When Sb2O(SO4)2 (P41212) is calculated with DFT (r2SCAN), the O 2p orbital occupancy per atom is 4.9 and the occupied O 2p band centre relative to the VBM is -3.17 eV.
We ran r2SCAN+rVV10 on C13H15BrNO5Re (P-1) and found that its N 2p orbital occupancy per atom is 3.6, its occupied N 2p band centre relative to the VBM is -5.38 eV, its H 1s orbital occupancy per atom is 0.7, its occupied H 1s band centre relative to the VBM is -5.69 eV, its Re 5d orbital occupancy per atom is 5.7 and its occupied Re 5d band centre relative to the VBM is -2.26 eV.